DFT results

- Ru3GaAl2 [Cmmm], (010) surface, 12.6 Å film: DFT (r2SCAN) mean nearest-neighbour (NN) spacing 2.576 angstrom, slab thickness between the outermost nuclei 10.54 angstrom, separation of the closest pair of atoms 2.562 angstrom